orthorhombic Cu2GeTe3 in No. 44, +2% (010) biaxial strain, out-of-plane dimension fixed by r²SCAN -> mean nearest-neighbour (NN) spacing 2.602 angstrom, minimum first-shell coordination distance d_min of Cu 2.594 angstrom, largest Cu–ligand distance in the first coordination shell 2.601 angstrom
HfAuCu in P4/nmm, on the lattice of HfPdCu by r²SCAN -> mean nearest-neighbour (NN) spacing 2.647 angstrom, avg. NN distance at the Au site (10 neighbors) 2.829 angstrom
tetragonal ordered Mg0.6Zn0.4Se in No. 119, under uniaxial strain of +3% in the [110] direction, other dimensions fixed by r²SCAN -> mean nearest-neighbour (NN) spacing 2.543 angstrom, minimum first-shell coordination distance d_min of Se 2.497 angstrom, largest Se–ligand distance in the first coordination shell 2.589 angstrom
trigonal ZnCdMgO3 in No. 156, under uniaxial strain of +1.5% in the [1-100] direction, other dimensions fixed by r²SCAN -> mean nearest-neighbour (NN) spacing 2.004 angstrom, minimum first-shell coordination distance d_min of O 1.948 angstrom, largest O–ligand distance in the first coordination shell 2.214 angstrom